Computed values

CoAg8 [I4/mmm]
functional: r2SCAN
remark: not the ground state
transverse sound velocity v_t of the polycrystalline aggregate: 1.798 km/s
elastic Debye temperature θ_D: 235.5 K